crystal  system  method  remark  log10 of the forward rate constant in s⁻¹ at 200 °C  log10 of the forward rate constant in s⁻¹ at 300 °C  log10 of the forward rate constant in s⁻¹ at 400 °C
dissociation of RhH(PF3)4* into RhH(PF3)3* and PF3* on the Rh(111) surface precovered with PF3 at 1.9 nm⁻²  cell cross-section 1.57 nm^2  harmonic transition-state theory on RPBE//rev-vdW-DF2  may be too fast, as any rise to the separated fragments isn't counted; the reactant is unbound in this method, so this means little  12.6  12.6  12.6
the reaction Ru(chd)(CO)3* → Ru(chd)(CO)2* + CO* on Ru(10-15) precovered with 5.9 CO per nm²  1.69 nm² cell, chd: 1,3-cyclohexadiene  harmonic transition-state theory on RPBE//rev-vdW-DF2  may be too fast, as any rise to the separated fragments isn't counted  11.4  11.7  11.9
dissociation of Ir(CH2CHCH2)(CO)3* into Ir(CO)3* and CH2CHCH2* on the Ir(211) surface precovered with CH2CHCH2 at 2.2 nm⁻²  cell cross-section 1.82 nm^2  harmonic transition-state theory on r2SCAN+rVV10//rev-vdW-DF2  the same calculation in rev-vdW-DF2 missed its lab check on clean surfaces' barriers; it may split as it lands; only an estimate, as no saddle converged; may be too fast, as any rise to the separated fragments isn't counted  7.9  8.8  9.4
elementary step BH2OC(CH3)(CHC(CH3)(O))* → BHOC(CH3)(CHC(CH3)(O))* + H* over the Mo(321) slab  -  harmonic transition-state theory on rev-vdW-DF2  this method missed its lab check on barriers; a lower, chelated state may have been missed  11.5  11.8  12.0